compound	space group	method	remark	result
Pb$_{2}$F$_{3}$	P6$_{3}$/mmc	r2SCAN+rVV10	-	density ρ 7.99 g cm⁻³; energy relative to competing phases 335 meV atom⁻¹; E$_{coh}$ 3.77 eV/atom; Fermi-level density of states 0.27 per eV per atom
Mg$_{6}$Sc$_{7}$Ti$_{5}$S$_{24}$	P$\bar{3}$m1	r²SCAN	-	shear modulus of elasticity 29 GPa; Young's modulus E 78 GPa
LaPrAl$_{2}$O$_{6}$	Pmma	r²SCAN	-	shear strain γ at the maximum of the stress–strain curve 25 %; peak shear stress of the perfect crystal on (001) along the a axis 19.0 GPa
Fe$_{5}$ZnN$_{2}$	Cmmm	r²SCAN	the magnetic order is undecided	magnetic moment 1.44 μB/atom
CaY3Co4C4	P-42m	r²SCAN	-	shear modulus of elasticity 65 GPa; Young's modulus E 166 GPa
V3O5	Cc	r2SCAN+U	-	spin polarisation of the current along its most favourable direction 0.00 %; maximum altermagnetic spin splitting 0.00 eV; average altermagnetic spin splitting 0.000 eV
CoIr$_{2}$S$_{4}$	Fd$\bar{3}$m	r²SCAN	-	average volume per atom 17.2 Å3/atom
InGe	F$\bar{4}$3m	r²SCAN	-	magnetic moment 0.00 μB/atom